First-principles data

[PBEsol on r²SCAN geometries] Ta2C in P-3m1, Y solute, rich limits from the elemental reference phases or the onset of spontaneous vacancy formation, neglecting secondary compound phases (remark: the same calculation in r2SCAN missed its lab check): equilibrium activation energy of diffusion by Ta vacancies, from its most stable site (Ta-rich) = 8.66 eV, equilibrium activation energy of diffusion by Ta vacancies, from its most stable site (C-rich) = 7.66 eV